AK13 run on rhombohedral CdAlPS in R3m finished: effective mass of electrons = 0.33 m_0
MS-PBEl run on RbCuS in Cmcm finished: effective mass of electrons = 0.51 m_0
PBEsol run on hexagonal CsBaCO3F in P-6m2 finished: effective mass of electrons = 0.52 m_0
N12 run on tetragonal Ag2ZnZrTe4 in I-4 finished: effective mass of electrons = 0.50 m_0